First-principles data

In5P2As2Sb (R3m) by r2SCAN meta-GGA -> cell length a 4.322 Å, lattice constant c 53.10 Å, density 5.262 g/cm^3, mean nearest-neighbor separation 2.615 Å